Compound & Symmetry & Case & Functional & Remark & Result \\
\hline
CH$_3$CHNCH$_3$ on the (10$\bar{1}$1) surface of ruthenium & - & - & rev-vdW-DF2 & - & shortest bond from adsorbate C to surface Ru 2.14 Å; shortest bond from adsorbate H to surface Ru 1.93 Å; shortest bond from adsorbate N to surface Ru 2.09 Å; longest C-H bond length within the adsorbate 1.17 Å; C-C bond length within the adsorbate 1.51 Å; longest C-N bond length within the adsorbate 1.47 Å \\
amorphous 10:1:1 indium-gallium-zinc oxide & - & O atom (bonded to 2 In and 1 Zn at 1.93 to 2.15 Å), defect-free quenched configuration #3 & LAK on r2SCAN geometries & such values missed their lab check; a learned potential made the glass & quadrupole coupling C_Q of ¹⁷O 3.19 MHz \\
thermal ALD of CoSi on Co/Si-terminated CoSi(100) using CoCl$_2$ and then Si$_2$H$_6$ & - & doses: 10 Pa for 2 s then 100 Pa for 10 s, with 5 s purges & a mean-field microkinetic model on optB88-vdW//rev-vdW-DF2 (worse than guessing on published processes) & this model missed its lab check; growth from the precursor alone may be false; some by-products' volatility is assumed; no growth of CoSi; that may be false, as this functional puts deposition too far uphill & net Co growth per cycle (100 °C) 0.073 atoms/nm²; net Si growth per cycle (100 °C) 0.15 atoms/nm² \\
one Re atom on free-standing pristine monolayer 1H-MoS2 & - & - & RPBE on r2SCAN+rVV10 geometries & the same calculation in r2SCAN+rVV10 missed its lab check; the top is a crossing of two electronic states; a second code binds it more weakly & energy relative to the free atom (at the transition state for passing through) 0.91 eV \\
one ruthenium atom incorporated on the niobium sublattice of NbSi$_2$ at 1.2 Å below the silicon-terminated (10$\bar{1}$2) face & - & - & r2SCAN+rVV10 on rescaled rev-vdW-DF2 geometries & the same calculation in rev-vdW-DF2 missed its lab check on pure metals & substitution energy (Ru taken from solid Ru, Nb returned to solid Nb) 0.16 eV; segregation energy (from the like site 4.1 Å deep, negative if this site is favored) -0.61 eV \\
uncovered RuO$_2$(110) surface & - & reaction SiMe3(NMe2) → SiMe3* + NMe2* (dissociative adsorption), surface cell area 1.18 nm² & r2SCAN+rVV10 & r2SCAN+rVV10's magnetism here may be an artefact & Si-N distance at the transition state (a bond that the reaction breaks) 2.08 Å; lower bound on the transition state's imaginary frequency 41 cm-1 \\
neutral Lu atom interacting with a neutral Os atom in vacuum & - & lowest-energy state found, with respect to the isolated atoms & scalar-relativistic PBE0 & not checked against measurements & interaction energy (0.45 Å apart) 7148.6 eV; interaction energy (0.5 Å apart) 5023.5 eV; interaction energy (0.6 Å apart) 2545.8 eV; interaction energy (0.7 Å apart) 1365.1 eV; interaction energy (0.8 Å apart) 767.1 eV; interaction energy (0.9 Å apart) 441.6 eV \\
substrate-free ZrO$_2$ film 5 cation layers thick, cut parallel to the (211) plane of the antipolar Pbca crystal & - & orientation given for a 10.1 × 5.3 × 5.1 Å bulk cell, each surface carrying 4 adsorbed H$_2$O per 91 Å² & r2SCAN+rVV10 & not checked against measurements & effective coordination number in cation layer 1 (counted from the surface, mean of both faces) 6.6; effective coordination number in cation layer 2 (counted from the surface, mean of both faces) 6.8; effective coordination number in cation layer 3 (counted from the surface, mean of both faces) 6.8 \\
HF-induced splitting of Ge(OH)$_3$-OGe(OH)$_3$ (GeO$_2$ model cluster) at its Ge–O bond under aqueous conditions & - & explicit solvation by 3 further H2O, 1 mol dm⁻³ etchant, by an associative mechanism & ωB97M-V/SMD//B3LYP-D4 & this method missed its lab check & Gibbs energy of the reactant complex relative to the separated reactants (25 °C) 11.0 kJ/mol; Gibbs energy of the first transition state relative to the separated reactants (Ge-F forms, 25 °C) 32.7 kJ/mol; Gibbs energy of the first intermediate relative to the separated reactants (adduct, 25 °C) 19.6 kJ/mol; Gibbs energy of the second intermediate relative to the separated reactants (adduct, 25 °C) 8.2 kJ/mol; Gibbs energy of the third transition state relative to the separated reactants (Ge-O breaks, 25 °C) 19.4 kJ/mol; Gibbs energy of the product complex relative to the separated reactants (25 °C) 3.9 kJ/mol \\
single ruthenium atom supported on bare α-Al$_2$O$_3$(0001) & - & - & r2SCAN+rVV10 & this method missed its lab check on barriers; functionals disagree on its spin & hopping diffusion barrier in the easiest direction 0.406 eV \\
amorphous 2:1:2 indium-gallium-zinc oxide & - & In atom (neighbours O at 2.04, 2.04, 2.13, 2.15 and 2.59 Å; nearest metal In at 3.12 Å; 3.61 Å from the defect) at an O vacancy holding one H (charge 0; as H on metal; the missing O was bonded to 2 In and 1 Zn; nearest metals Zn at 1.8 Å, In at 2.1 Å, In at 2.4 Å, Zn at 2.9 Å and Ga at 3.6 Å) & HSE06 on r2SCAN geometries & not checked against measurements; a learned potential made the glass; this method's Ga and In couplings were 30 to 70% too small in two measured radicals; the isotropic part lacks core polarization; this form is never the stable one in HSE06 & isotropic ¹¹⁵In hyperfine coupling -23.3 MHz; principal ¹¹⁵In hyperfine value (smallest in size) -21.4 MHz; principal ¹¹⁵In hyperfine value (middle in size) -24.1 MHz; principal ¹¹⁵In hyperfine value (largest in size) -24.5 MHz \\
SrTiO$_3$ (perovskite, 4 f.u. cell, 1 Zr in place of Ti) & - & pseudomorphic (110) layer, equibiaxial strain +2%, crystal symmetry P1 & r2SCAN+rVV10 & not checked against measurements; for one orientation of the dopants & largest displacement of O from its ideal site 0.38 Å \\
CuAu-ordered GaAlAs2 & P-4m2 & interstitial O, an ordered alloy & DD-RSH-CAM & a lower state may be missing; this method missed its lab check & transition level above valence band (0/-2) 1.22 eV; transition level below conduction band (0/-2) 0.82 eV \\
splitting of adsorbed SiI$_3$CH$_3$ into adsorbed SiI$_2$CH$_3$ and one iodine adatom on the silicon-terminated (10$\bar{1}$1) plane of hexagonal MoSi$_2$ & - & - & optB88-vdW//rev-vdW-DF2 & not checked against measurements; the surface itself rearranges & reaction energy (each species adsorbed separately) -1.21 eV \\
NH3 adsorbed on Ge(110), with one H on each top Ge atom & - & coverage 0.74 per nm², intact & r2SCAN+rVV10 & - & shortest nonbonded distance from adsorbate N to surface Ge 3.42 Å; largest change in N-H bond length on adsorption 0.001 Å \\
SiO$_2$ (amorphous, dried, strained exposed Si, 1.4 free OH/nm²) & - & reaction O-H* + SiHCl3 → O-SiHCl2* + HCl, 1.45 nm² surface unit cell & optB88-vdW//r2SCAN+rVV10 & not checked against measurements; one patch of a glass that a learned potential made; the slab has a lower form & reaction energy (from the separated reactants to the adsorbed products) -0.93 eV; reaction energy (from the separated reactants to the separated products) -0.64 eV; desorption energy of the gaseous product 0.29 eV \\
SiOₓ glass (x = 1.75, simulated as Si$_{40}$O$_{70}$) & - & one H2O molecule, static, min.-energy site, 1 cell, d(center–nearest atom) = 2.71 Å in pristine glass, min. contact d(H···O) = 2.06 Å & r2SCAN+rVV10 & the glass is a bond-switching model & Bader charge of the molecule 0.00 e; longest bond length in the molecule 0.971 Å; largest displacement of an atom of the glass 0.10 Å; strain energy of the glass 0.09 eV \\
adsorbed TiCl$_4$ on fluorinated bixbyite-phase In$_2$O$_3$(111) with an F density of 10.1 nm⁻² & - & associative (non-dissociative) adsorption at 0.56 nm⁻² & rev-vdW-DF2//r2SCAN+rVV10 & not checked against measurements; distant slab atoms move, so it may depend on the cell's size; one of several forms of this termination; at best metastable, as a reacted form is lower in r2SCAN+rVV10; a bond of the surface opens & adsorption energy (negative if bound) -1.44 eV \\
diamond cubic Si & Fd-3m & N on Si's site next to Sn on Si's site, charge 0, spin 1/2, about C3v symmetry, nucleus: Sn with 3 Si at 2.54 Å and 1 N at 2.84 Å, part of the defect and with the most spin & PBEsol on HSE06 geometries & the isotropic part lacks core polarization & isotropic ¹¹⁹Sn hyperfine coupling a -1498 MHz; axial ¹¹⁹Sn hyperfine coupling b (A∥ = a + 2b) -237 MHz \\
Ni$_3$Si & Pm$\bar{3}$m & O substituting for Si in an off-center position & DFT (r2SCAN) & not checked against measurements & formation energy relative to that of O's most stable site (extreme Ni-rich limit, where a native defect costs no energy) 0.13 eV; formation energy relative to that of O's most stable site (extreme Si-rich limit, where a native defect costs no energy) 1.90 eV; formation energy relative to that of O's most stable site (chemical potentials midway between their two extremes) 0.92 eV \\
4H-SiC & P6$_3$mc & Ga replacing C, 4H, C(h) site, charge state +1, 2 unpaired electrons, free-carrier scattering neglected, directionally averaged & PBEsol (partly with r2SCAN force constants) + T-matrix and Boltzmann transport & the same calculation in r2SCAN missed its lab check on dopants that give free carriers; the defect's scattering is probably a little low; leaves out scattering by the defect's spin or reorientation; from a small supercell, whose images affect the defect strongly; sensitive to a small gap between the defect's levels & threshold defect concentration (lowering the lattice thermal conductivity at 300 K by 10%) 9e+17 cm⁻³; threshold defect concentration (lowering the lattice thermal conductivity at 300 K by 50%) 2.3e+19 cm⁻³ \\
CaF2-type PtGa$_2$ & - & single-crystalline, (111) top surface, I ∥ [10$\bar{1}$], specularity parameter p = 0 at all surfaces & r2SCAN + a Boltzmann size-effect model & not checked against measurements; its bulk resistivity comes from a calculation that missed its lab check & square-wire resistivity at 295 K (5 nm wide) 28.1 μΩ cm; square-wire resistivity at 295 K (10 nm wide) 19.0 μΩ cm; square-wire resistivity at 295 K (20 nm wide) 14.6 μΩ cm \\
the gas-phase dissociative electron attachment e⁻ + GeMe(NH2) → GeMe + NH2⁻ & - & - & CCSD(T)//ωB97X-D3(BJ) & not checked against measurements & thermochemical threshold energy at 0 K 3.08 eV \\
Al(CH$_3$)$_3$Br adsorbate on Al$_3$Ta(110), Al-terminated & - & - & rev-vdW-DF2 & - & shortest bond from adsorbate Br to surface Al 2.50 Å; Al-Br bond length within the adsorbate 2.64 Å; longest Al-C bond length within the adsorbate 2.03 Å \\